At the r2SCAN+rVV10 level, the reaction SiF4(g) → SiF3* + F* (dissociative adsorption) at two bonded surface atoms (bare Si and bare Si) on otherwise saturated H/Si(110) surface (simulation cell of area 1.25 nm²) shows a Si-Si distance at the transition state (a bond that the reaction forms) of 2.84 Å, a saddle-point distance R(F···Si) of the bond formed in the reaction of 2.09 Å and a saddle-point distance R(Si···F) of the bond broken in the reaction of 1.69 Å.